Formula & Space group & Method & Remark & Energy difference ΔE with respect to the R-3m phase [meV per atom] \\
\hline
Ba2AuN & No. 160 & RPA@r²SCAN & - & 0.95 \\
boron monoselenide & No. 194 & r²SCAN & doubtful: it includes the strain energy of another functional's geometry & 1311 \\
Ba2Rh2Zn & No. 71 & mBEEF & doubtful: it includes the strain energy of another functional's geometry & 59.82 \\
selenium disulfide & No. 164 & rev-vdW-DF2 & - & -4.77 \\
zinc selenide & No. 194 & rMS-RPBEl & doubtful: it includes the strain energy of another functional's geometry & 241.6 \\
MgGe2 & No. 191 & LDA (VWN) & doubtful: it includes the strain energy of another functional's geometry & 97.46 \\
HfSTe & No. 10 & r²SCAN & doubtful: it includes the strain energy of another functional's geometry & -1.25 \\
nickel ditelluride & No. 63 & vdW-DF3-opt2 & doubtful: it includes the strain energy of another functional's geometry & 4.07 \\
sodium oxide & No. 164 & r²SCAN+rVV10 & doubtful: it includes the strain energy of another functional's geometry & 81.44 \\
CaYSe2 & No. 194 & LDA & doubtful: it includes the strain energy of another functional's geometry & 51.27 \\
CsVCl6 & C2/m & PBEsol & - & -1.07 \\
Au2Ag3 & No. 10 & MS-PBEl & - & -6.32 \\